Computed values

VTaC2 (R-3m) was studied in r2SCAN, where its basal-plane ρλ equals 8.579 10⁻¹⁶ Ω m² and its c-axis resistivity–mean free path product equals 11.92 10⁻¹⁶ Ω m².